Computed values

Mg substituting for W in amorphous WSi2, site-averaged
functional: PBEsol on r2SCAN geometries
remark: not checked against measurements; a learned potential made the glass; sites were chosen for an easy hop of the host's atom
binding energy to a neighboring W vacancy (positive = attractive): 0.28 eV

Li substituting for W in amorphous W2C, site-averaged
functional: RPBE on r2SCAN geometries
remark: not checked against measurements; a learned potential made the glass; only 2 sites gave a value; sites were chosen for an easy hop of the host's atom
binding energy to a neighboring W vacancy (positive = attractive): -0.47 eV

Si substituting for W in amorphous W39Si23N38, site-averaged
functional: RPBE on r2SCAN geometries
remark: not checked against measurements; a learned potential made the glass; only 2 sites gave a value; sites were chosen for an easy hop of the host's atom
binding energy to a neighboring W vacancy (positive = attractive): 0.13 eV
ΔEa vs W self-diffusion, vacancy hop (barrier difference − binding): -0.55 eV

Sn substituting for W in amorphous W50Si20N30, site-averaged
functional: r2SCAN meta-GGA
remark: not checked against measurements; a learned potential made the glass; only 1 site gave a value; sites were chosen for an easy hop of the host's atom
binding energy to a neighboring W vacancy (positive = attractive): 0.67 eV
activation barrier for a jump into an adjacent vacant W site: 0.91 eV
ΔEa vs W self-diffusion, vacancy hop (barrier difference − binding): -1.92 eV

Nb substituting for W in amorphous Ru46W28N26, site-averaged
functional: r2SCAN meta-GGA
remark: not checked against measurements; a learned potential made the glass; only 2 sites gave a value; sites were chosen for an easy hop of the host's atom
binding energy to a neighboring W vacancy (positive = attractive): -0.17 eV
activation barrier for a jump into an adjacent vacant W site: 0.91 eV
ΔEa vs W self-diffusion, vacancy hop (barrier difference − binding): -0.22 eV

Pt substituting for W in amorphous Ru46W28N26, site-averaged
functional: RPBE on r2SCAN geometries
remark: not checked against measurements; a learned potential made the glass; only 2 sites gave a value; sites were chosen for an easy hop of the host's atom
binding energy to a neighboring W vacancy (positive = attractive): -0.04 eV
activation barrier for a jump into an adjacent vacant W site: 1.21 eV
ΔEa vs W self-diffusion, vacancy hop (barrier difference − binding): -0.06 eV

B substituting for W in amorphous W4N, site-averaged
functional: PBEsol on r2SCAN geometries
remark: not checked against measurements; a learned potential made the glass; some hops don't start from their lowest state; sites were chosen for an easy hop of the host's atom
binding energy to a neighboring W vacancy (positive = attractive): -0.41 eV
activation barrier for a jump into an adjacent vacant W site: 0.59 eV
ΔEa vs W self-diffusion, vacancy hop (barrier difference − binding): 0.03 eV